First-principles data

When cubic Ge4 Si1 Sn3 (P-43m) is calculated with GFN1-xTB (tight binding), the average volume per atom is 26.7 Å3/atom.
We ran Stillinger-Weber (force field) on rhombohedral Cd1 Hg1 S2 (R3m) and found that its average volume per atom is 25.0 Å3/atom.
When SnHfSi2O8 (P-1) is calculated with PBE, the average volume per atom is 10.1 Å3/atom.
When monoclinic Al1 As3 Ga3 In1 P2 (Cm) is calculated with GFN1-xTB (tight binding), the average volume per atom is 23.2 Å3/atom.